First-principles data

formula; case; functional; remark; result
Ru(0001) surface with a 1/4 ML p(2×2) oxygen adlayer in hcp hollow sites; Cl atom (bonded to W, and to Ru of the surface) of intact adsorbed WOCl4, surface coverage 0.99 nm⁻²; PBEsol ΔSCF on r2SCAN+rVV10 geometries; "not checked against measurements; at best metastable, as a reacted form is lower"; core-level Cl 2p3/2 binding-energy shift (relative to Cl bonded to W in gaseous WOCl4, after adding the adsorbate-free surface's work function) -2.50 eV
bare alpha-Al2O3 (0001); "Cl atom (in Cl5W; bonded to W, and to Al of the surface; Cl-W 2.87 Å, Cl-surface Al 2.23 Å) of reacted WCl6 (split into Cl5OW (with O from the slab, on Al) and Cl (on Al)), surface coverage 0.73 nm⁻²"; r2SCAN ΔSCF on r2SCAN+rVV10 geometries; "not checked against measurements; other products may be lower"; "core-level Cl 2p3/2 binding-energy shift (relative to Cl bonded to W in gaseous WCl6) -1.84 eV; initial-state part of the Cl 2p3/2 shift (relative to Cl bonded to W in gaseous WCl6) -1.71 eV; final-state (screening) part of the Cl 2p3/2 shift (relative to Cl bonded to W in gaseous WCl6) -0.13 eV"
amorphous HfO2 with 6.7 OH per nm²; "Cl atom (in Cl4Ta; bonded to Ta, and to Hf of the surface) of the adsorbed product of the step O-H* + TaCl5 → O-TaCl4* + HCl, coverage 0.84 per nm²"; HSE06 ΔSCF on r2SCAN+rVV10 geometries; "not checked against measurements; one small patch, and a learned potential made the glass; the product may have lower forms"; core-level Cl 2p3/2 binding-energy shift (relative to Cl bonded to Ta in gaseous TaCl5, a mean over 5 such atoms) -2.60 eV
clean Ge(100)-p(2×2) surface with asymmetric dimers; "Cl atom (in Cl3Zr; bonded to Zr; one of 2 alike) of the adsorbed product of the step ZrCl4 → ZrCl3* + Cl*, surface coverage 0.78 nm⁻²"; HSE06 ΔSCF on r2SCAN+rVV10 geometries; "not checked against measurements; the product may have lower forms"; core-level Cl 2p3/2 binding-energy shift (relative to Cl bonded to Zr in gaseous ZrCl4) -2.97 eV
bare rutile-phase TiO2 (110) substrate; Cl atom (bonded to Ti of the surface) of reacted MoO2Cl2 (split into ClMoO2 (on O and Ti) and Cl (on Ti)), surface coverage 0.87 nm⁻²; r2SCAN ΔSCF on r2SCAN+rVV10 geometries; "not checked against measurements; other products may be lower"; "core-level Cl 2p3/2 binding-energy shift (relative to Cl bonded to Mo in gaseous MoO2Cl2) -2.62 eV; initial-state part of the Cl 2p3/2 shift (relative to Cl bonded to Mo in gaseous MoO2Cl2) -0.96 eV; final-state (screening) part of the Cl 2p3/2 shift (relative to Cl bonded to Mo in gaseous MoO2Cl2) -1.66 eV"
amorphous SiO2 with 4.1 OH groups/nm²; "Cl atom (in Cl3Ta; bonded to Ta; accepting an H bond from O; Cl-Ta 2.37 Å) of the adsorbed product of the step O-H* + O-TaCl4* → (O)2TaCl3* + HCl (earlier: TaCl5 binds at O-H and loses Cl as HCl), surface coverage 0.69 nm⁻²"; r2SCAN ΔSCF on r2SCAN+rVV10 geometries; "not checked against measurements; one small patch, and a learned potential made the glass; the surface is metastable, as it has a lower form; the product may have lower forms"; "core-level Cl 2p3/2 binding-energy shift (relative to Cl bonded to Ta in gaseous TaCl5, a mean over 5 such atoms) -1.11 eV; initial-state part of the Cl 2p3/2 shift (relative to Cl bonded to Ta in gaseous TaCl5, a mean over 5 such atoms) -0.64 eV; final-state (screening) part of the Cl 2p3/2 shift (relative to Cl bonded to Ta in gaseous TaCl5, a mean over 5 such atoms) -0.47 eV"
bare Al(111); "Cl atom (in Cl3W; bonded to W, and to Al of the surface; one of 3 alike) of the adsorbed product of the step WCl4* → WCl3* + Cl* (earlier: WCl5 dissociates at its bond to Cl), coverage 0.91 per nm²"; r2SCAN ΔSCF on r2SCAN+rVV10 geometries; "not checked against measurements; the product may have lower forms"; "core-level Cl 2p3/2 binding-energy shift (relative to Cl bonded to H in gaseous HCl, after adding the adsorbate-free surface's work function) -4.35 eV; initial-state part of the Cl 2p3/2 shift (relative to Cl bonded to H in gaseous HCl, after adding the adsorbate-free surface's work function) -0.57 eV; final-state (screening) part of the Cl 2p3/2 shift (relative to Cl bonded to H in gaseous HCl, after adding the adsorbate-free surface's work function) -3.78 eV"